DFT results

Ta as a dilute alloying solute in HfN2Y (#166) was studied in DFT (r2SCAN), where its solution energy of Ta on the Hf site equals -0.29 eV, its heat of solution of tantalum on the hafnium sublattice at the solubility limit equals 0.56 eV and its Ta_Hf defect relaxation volume ΔV_rel equals -2.9 Å³. Al3Ca12Fe4GaO48Si4Zr8 (#5) was studied in r2SCAN+U, where its atomic volume equals 12 Å3/atom.